DFT results

α-cristobalite SiO2(101) with a single-silanol density of 4.9 nm⁻², band of the O-H stretch of weakly hydrogen-bonded OH bonded to Si and Zn (one mode per cell) at the reacting site after the step Zn-O-H* + Hf(NMe2)4 → Zn-O-Hf(NMe2)3* + HNMe2 (earlier: ZnMe2 binds at O-H and loses Me as CH4, then H2O replaces the grafted group's Me with OH, releasing CH4), cell area 1.6 nm²
functional: GGA-PBEsol
remark: such values missed their lab check in r2SCAN+rVV10; the product may have lower forms
ω_harm: 3449 cm⁻¹